Computed values

At the r2SCAN level, Zn2Mn3Cr3VSbS8 in P31m, #157 (remark: the magnetic order is undecided) shows a net moment of 0.0 μB/atom. According to r2SCAN+rVV10 with HSE06 band edges, P63/mcm Sc5Si3(10-10)/Pmc21 InGaN2(100) [wurtzite (11-20)] (remark: this method failed a lab check: a barrier's change between two metals on one substrate) has an electron barrier of -0.0751 eV and a hole barrier of 1.67 eV. At the r2SCAN+rVV10 level, P-31m Ta2N(10-10)/4H SiC(11-20) shows a shortest distance across of 1.90 Å and an interface dipole of -0.731 eV. According to QSGW, PbGe2O6 in P-31m, #162 has a least direct gap by QSGW of 3.43 eV. At the r2SCAN+rVV10 level, P63/mmc Ti(0001)/Pmn21 Cu2MgSiSe4(010) shows a shortest distance across of 2.47 Å and an interface dipole of -0.0217 eV. At the r2SCAN+rVV10 level, Fm-3m MgO(100)/P-3m1 Hf2N2S(0001) shows a work of separation of 1.20 J/m², a shortest distance across of 2.17 Å and an interface dipole of -1.85 eV. At the r2SCAN+rVV10 level, Cmcm YSi(010) on Pnma TiSi(001) shows a work of separation of 1.82 J/m², a shortest distance across of 2.67 Å and a contact potential of -1.47 eV. According to r2SCAN+rVV10, F-43m ZnTe(110)/Ia-3 Dy2O3(110) has a work of separation of 0.574 J/m², a shortest distance across of 1.95 Å and an interface dipole of 1.59 eV. According to HSE06 + spin-orbit coupling, the Si0.125Ge0.875/Si heterojunction on Si0.625Ge0.375(001) has an electron barrier from the first layer into the second of -0.565 eV, a hole barrier from the first layer into the second of 0.723 eV, a calculated first layer's gap of 0.717 eV and a calculated second layer's gap of 0.875 eV. At the r2SCAN+rVV10 with HSE06 band edges level, Im-3m Fe(111) on R-3m Sr2NI(0001) (remark: this method failed a lab check: a barrier's change between two metals on one substrate) shows an electron barrier of 0.850 eV and a hole barrier of 1.95 eV. At the r2SCAN with hybrid band edges level, amorphous PTaO5 on GaN (remark: a learned potential made the glass) shows a hole barrier of 1.10 eV. According to r2SCAN, Hf2FeCoSb2 in P-4m2, #115 has a calculated band gap of 0.0 eV. According to r2SCAN+rVV10, F-43m AlSb(110)/Pnnm In4Te3(010) has a work of separation of 0.485 J/m², a shortest distance across of 2.66 Å and an interface dipole of 0.189 eV. According to r2SCAN+rVV10 with HSE06 band edges, Pnma Zr3N4(101) with a R-3m SrZrN2(10-14) overlayer has a valence offset (film less substrate) of 0.148 eV and a conduction offset (film less substrate) of -0.659 eV. According to r2SCAN+rVV10, Fd-3m LiZn(111)/P21/c TaON(100) (remark: this method failed a lab check: work of separation) has a work of separation of 1.38 J/m². At the r2SCAN+rVV10 level, Pbam Ru5Si3(010)/R-3c InF3(10-14) (remark: this method failed a lab check: work of separation) shows a work of separation of 1.79 J/m². According to r2SCAN+rVV10 with HSE06 band edges, I4/mcm AgAuF4(100) with a Fm-3m RbF(100) overlayer has a valence offset (film less substrate) of -1.62 eV and a conduction offset (film less substrate) of 3.82 eV. According to r2SCAN+rVV10 with HSE06 band edges, P6/mmm YbSi2(11-20) on P63/mmc InSe(0001) (remark: this method failed a lab check: a barrier's change between two metals on one substrate) has an electron barrier of -0.317 eV and a hole barrier of 1.44 eV. At the r2SCAN level, Ti3Ta5C4 in Pmc21, #26 (partner: sapphire(0001)) shows a work of adhesion to sapphire(0001) by r2SCAN of 2.59 J/m² and a wetting ratio with sapphire(0001) by r2SCAN of 0.39. According to r2SCAN, the GaP(110)/TiAl interface has an interface energy of -0.280 J/m². According to r2SCAN+rVV10, NaCl-type indium monotelluride has a shear modulus of 16 GPa and a Young's modulus of 44 GPa. According to r2SCAN+rVV10, P63/mmc Co(10-10)/Pm-3m KMgF3(100) (remark: this method failed a lab check: work of separation) has a work of separation of 0.705 J/m². At the r2SCAN+rVV10 level, Immm RbO(011) on P63mc CdSe(10-10) shows a work of separation of 0.294 J/m², a shortest distance across of 3.43 Å and an interface dipole of -2.44 eV. At the r2SCAN+rVV10 level, P6/mmm TaB2(0001) on P63mc AlN(0001)B, fit 2 shows a shortest distance across of 2.06 Å and an interface dipole of -0.486 eV.